DFT results

Calculations on H2 adsorbed on amorphous SiO2 with 4.1 OH/nm², functionalized by O-H* + MoOCl4 → O-MoOCl3* + HCl (at a gas pressure of 10 Pa, in a 1.45 nm² simulation cell) with transition-state theory on r2SCAN+rVV10 (remark: not checked against measurements; one patch of a glass that a learned potential made; the slab has a lower form) yield a base-10 logarithm of the equilibrium fractional coverage of the intact adsorbate at 250 °C, without reactions of -6.7.